* monoclinic TiGe3O8 in C2/m: PBE density 5.447 g/cm^3, average nearest-neighbour interatomic distance 1.912 Å, unit-cell parameter a 9.042 Å, unit cell dimension b 5.871 Å, lattice parameter c 4.523 Å, β (conventional cell) 90.19 deg
* tetragonal Al2NP in P-4m2, Pm site ordering, fraction of unlike pairs = 67%: PBEsol density 2.785 g/cm^3, average nearest-neighbour interatomic distance 2.057 Å
* orthorhombic Na5Cl3Br2 in Immm: PBEsol density 2.688 g/cm^3, average nearest-neighbour interatomic distance 2.821 Å, unit-cell parameter a 4.042 Å, unit cell dimension b 5.744 Å, lattice parameter c 20.29 Å, average nearest-neighbor distance at the 6-coordinate Na site 2.867 Å
* trigonal AlRhIr in P3m1: PBEsol density 13.01 g/cm^3, average nearest-neighbour interatomic distance 2.541 Å, unit-cell parameter a 2.752 Å, lattice parameter c 6.271 Å, average nearest-neighbor distance at the 12-coordinate Ir site 2.714 Å
* CuO in P63mc: rev-vdW-DF2 density 5.830 g/cm^3, average nearest-neighbour interatomic distance 1.916 Å, unit-cell parameter a 3.118 Å, lattice parameter c 5.383 Å, shortest distance between copper and a neighbouring atom 1.916 Å; vs experiment: CuO (C2/c): density = 6.4 g/cm³ (293 to 298 K)
* cubic Ga3YN4 in Pm-3m: PBE density 6.401 g/cm^3, average nearest-neighbour interatomic distance 2.256 Å, unit-cell parameter a 4.512 Å, average nearest-neighbor distance at the 6-coordinate Y site 2.256 Å
* C15 Zn2Mg in Fd-3m, biaxially strained by -3% in the (001) plane: r2SCAN density 5.548 g/cm^3, average nearest-neighbour interatomic distance 2.643 Å, shortest bond length from Zn to its first coordination sphere 2.494 Å, first-shell Zn bond distance (max.) 2.567 Å, εzz (z normal to the (001) plane) 2.632 %; vs experiment: unstrained Zn2Mg (η', distorted Ni2In (B8_2) type, P21/m): density = 4.34 g/cm³ (density from lattice constants, precipitate in Al-Zn-Mg alloy, electron diffraction)
* zinc-blende SiGe: PBE density 3.808 g/cm^3, average nearest-neighbour interatomic distance 2.425 Å, unit-cell parameter a 5.600 Å, shortest distance between silicon and a neighbouring atom 2.425 Å